First-principles data

Compound	Space group	Theory	Result
hexagonal BP	P6_3mc, hexagonal	the study of doping limits (r²SCAN, against HSE06's band edges)	p-type Fermi level limit above Ev -1.00 eV; E_CBM − E_pin for n-type doping -0.66 eV; larger of the n-type and p-type doping limits -0.66 eV
cubic Mg3Ga10Sn3P16	P-43n, cubic	the study of doping limits (r²SCAN, against HSE06's band edges)	p-type Fermi level limit above Ev 0.80 eV; E_CBM − E_pin for n-type doping 0.76 eV; minimum of the electron and hole doping limits 0.76 eV
tetragonal CdZnBe2Te4	I-4, tetragonal	the study of doping limits (r²SCAN, against HSE06's band edges)	p-type Fermi level limit above Ev -0.57 eV; E_CBM − E_pin for n-type doping 0.96 eV; larger of the n-type and p-type doping limits 0.96 eV
monoclinic CsGaSe2	C2/c, monoclinic	the study of doping limits (r²SCAN, against HSE06's band edges)	p-type Fermi level limit above Ev -0.19 eV
monoclinic LuY3S6	P2_1/m, monoclinic	the study of doping limits (r²SCAN+rVV10, against HSE06's band edges)	p-type Fermi level limit above Ev 0.06 eV; E_CBM − E_pin for n-type doping -1.06 eV
InGa15N16	I-43m	the study of doping limits (r²SCAN, against HSE06's band edges)	p-type Fermi level limit above Ev -0.32 eV; E_CBM − E_pin for n-type doping -1.15 eV
tetragonal Li2HgZn2SnS6	P-4, tetragonal	the study of doping limits (r²SCAN, against HSE06's band edges)	p-type Fermi level limit above Ev 1.41 eV; E_CBM − E_pin for n-type doping 0.91 eV; minimum of the electron and hole doping limits 0.91 eV
monoclinic Nb9O21(PO4)	C2, monoclinic	the study of doping limits (r²SCAN, against HSE06's band edges)	p-type Fermi level limit above Ev 1.64 eV